Computed values

A Ga atom (bonded to 4 O at 1.80 to 1.91 Å) in gallium zinc oxide (amorphous, 2 Ga per 1 Zn) (defect-free, melt-quenched sample 6) was studied in HSE06 on r²SCAN geometries (remark: such values missed their lab check; a learned potential made the glass), where its C_Q(⁷¹Ga) equals 19.0 MHz.

A Ga atom (bonded to 4 O at 1.85 to 1.87 Å) in amorphous Ga2O3 (defect-free, quenched sample 8) was studied in r²SCAN (remark: such values missed their lab check; a learned potential made the glass), where its C_Q(⁷¹Ga) equals 12.6 MHz and its quadrupolar asymmetry equals 0.84.